Calculated properties

| crystal | space group | functional | result | experiment |
|---|---|---|---|---|
| AlCuI4 | I-4 | r2SCAN+rVV10 | net magnetic moment μ 0.00 μ_B/atom | - |
| AgCoF6K2 | P-1 | r2SCAN+U | ΔEf -2.38 eV per atom | - |
| LuS2Tl | R3m | r2SCAN+rVV10 | density ρ 7.47 g/cm³; formation energy ΔEcp relative to the most competing phases 17 meV/atom; cohesive energy 4.95 eV per atom | - |
| Al2Nb2Ti3W | R3m | r²SCAN | net magnetic moment μ 0.00 μ_B/atom | - |
| ordered MnNiAs0.5P0.5 | P-4m2 | r²SCAN | V/N 14.1 Å3/atom | - |
| ordered AgTa0.5Nb0.5S2 | R3m | r²SCAN | density ρ 6.89 g/cm³; cohesive energy 4.89 eV per atom; Fermi-level density of states 0.09 per eV per atom | - |
| ClIrTe | P3m1 | r2SCAN+D4 | V/N 24.1 Å3/atom | - |
| copper(II) bromide | I-42d | r2SCAN+rVV10 | ΔEf -0.34 eV per atom | CuBr2 (C2/m): formation enthalpy = -141.42 kJ/mol (298 K) |